Simulation summary

rhombohedral Ta₂NbMo₃ [R3̄m, no. 166] | HSE06 (remark: without LO-TO splitting) | highest-frequency Γ mode without LO–TO splitting: 380 cm-1
α-MnMoO4-type CrVO₄ [C2/m, no. 12], P = 3 GPa | r²SCAN | cell length a: 9.739 Å | lattice parameter b: 8.784 Å | lattice constant c: 6.800 Å | theoretical density: 4.001 g/cm^3 | avg. NN distance r_NN: 1.742 Å | minimum first-shell coordination distance d_min of Cr: 1.892 Å
trigonal Ga₄P₂AsSb [P3m1, no. 156], (0001)-plane biaxial strain: +1.5% | r²SCAN | mean atomic volume: 23.5 Å³/atom
tetragonal NaFe₂Sb₂ [I4/mmm, no. 139] | GGA-PBEsol | net magnetization: 0.82 μB/atom
V7Ru [I4/mmm] | GGA-PBEsol | density of electronic states g(E) within roughly 0.2 eV on either side of the Fermi level: 1.084 states/eV per atom
tetragonal Hf₃FeRh₂ [P4/mmm, no. 123], (001)-plane biaxial strain: +2.4% | AM05 | net magnetization: 0.11 μB/atom
cubic BaCu₃O₄ [Pm3̄n, no. 223] | LDA | E_f: -1.13 eV/atom
LaAlF6 [Fm-3m], -1% uniaxial strain along [110] | EV93 (remark: doubtful) | direction-averaged hole mass m_h (harmonic mean): 5.821 m0
hexagonal K₂NaBi [P6₃/mmc, no. 194] | r²SCAN+D4 | effective mass of electrons: 0.10 m0
tetragonal TiNi₆Ge [P4/mmm, no. 123] | r²SCAN | computed VBM–CBM gap: 0.00 eV
cubic Fe₅Al₃ [Im3̄m, no. 229], (001)-plane biaxial strain: +1% | LDA | mean atomic volume: 10.9 Å³/atom
rhombohedral CsNa₂Bi [R3m, no. 160] | GGA-PBEsol | computed VBM–CBM gap: 0.00 eV
monoclinic MnAg₂ [C2/m, no. 12] | optPBE-vdW | E_f: 0.22 eV/atom
tetragonal Cs₂MnF₄ [I4/mmm, no. 139] | OFR2 | net magnetization: 0.00 μB/atom
cubic TaRuFeIn [F4̄3m, no. 216], using the TaRuFeAl cell parameters | GGA-PBEsol | C44: 163.8 GPa | highest spin magnetic moment among all atomic sites: 0.000 Bohr magnetons | Poisson's ratio (Voigt–Reuss–Hill average): 0.316 | longitudinal acoustic velocity (polycrystalline average): 6.221 km/s | transverse wave speed c_T in a polycrystalline solid: 3.224 km/s | Debye temperature from elastic constants: 451.2 K
tetragonal SrCaCu₄O₄ [I4̄m2, no. 119], under +6.75% shear between [100] and [001] | HSE06 (remark: doubtful: the cells may differ in a second way, such as a distortion that only some of them made, so their differences needn't come from the stated change) | computed VBM–CBM gap: 2.89 eV
trigonal Bi₂SbTe₃ [P3̄m1, no. 164], under uniaxial strain of -4.5% in the [0001] direction | r²SCAN+D4 | computed VBM–CBM gap: 0.00 eV
tetragonal Ti₃WCu₂ [P4/mmm, no. 123] | GGA-PBEsol | computed VBM–CBM gap: 0.00 eV
monoclinic PbPtO₄ [P2/m, no. 10] | MS-B86bl | density of electronic states g(E) within roughly 0.2 eV on either side of the Fermi level: 0.058 states/eV per atom
monoclinic Ba₂InSnAs [P2₁/m, no. 11] | GAM | mean atomic volume: 37.9 Å³/atom
orthorhombic Cs₄Sr₂Cl₄IBr₃ [Amm2, no. 38] | rSCAN (remark: doubtful) | direction-averaged hole mass m_h (harmonic mean): 2.235 m0
monoclinic Lu₂ScAlO₆ [C2/m, no. 12], under uniaxial strain of +1.5% in the [010] direction | GGA-PBEsol | mean atomic volume: 11.1 Å³/atom
monoclinic K₂Cd₂STeSe [Cm, no. 8], (001)-plane biaxial strain: +1.5% | PBE0 | computed smallest valence-to-conduction band gap at the same k-point: 2.841 eV
orthorhombic BaIn₂B₂O₇ [Cmcm, no. 63] | r²SCAN+rVV10 (remark: doubtful: it includes the strain energy of another functional's geometry) | E_f: -2.44 eV/atom
trigonal CaSn₂Te₃ [P3̄m1, no. 164], (0001)-plane biaxial strain: -2% | BEEF-vdW | direction-averaged hole mass m_h (harmonic mean): 0.148 m0 | E(ε) − E(0): 5.154 meV/atom | mean in-plane stress σ_∥ (positive = tensile): -1.210 GPa
trigonal ordered GaTe₀.₃₇₅Se₀.₆₂₅ [P3m1, no. 156], (0001)-plane biaxial strain: +1.5% | HSE06@PBE | computed VBM–CBM gap: 0.74 eV
orthorhombic TaW₃S₄Se₄ [Imm2, no. 44] | r²SCAN+SOC | density of electronic states g(E) within roughly 0.4 eV on either side of the Fermi level: 0.263 states/eV per atom
rhombohedral In₆O [R3̄m, no. 166] | PET-OMAD-S (machine-learned potential) | lowest q = 0 optical phonon frequency ν_opt (minus sign if imaginary): 25.50 cm-1
cubic ZnNbF₆ [Fm3̄m, no. 225], (001)-plane biaxial strain: -0.5% | GGA-PBEsol | E(ε) − E(0): 0.780 meV/atom | mean in-plane stress σ_∥ (positive = tensile): -1.124 GPa
orthorhombic Co₆Al₅Si [Cmmm, no. 65] | GGA-PBEsol | lowest q = 0 optical phonon frequency ν_opt (minus sign if imaginary): 166.7 cm-1
trigonal W₃S₂Se₄ [P3m1, no. 156] | sX-LDA | computed VBM–CBM gap: 1.05 eV
NpSi2 [C2/c], +1.5% biaxial strain in the (001) plane | MACE-MPA-0 (machine-learned potential) | mean atomic volume: 18.6 Å³/atom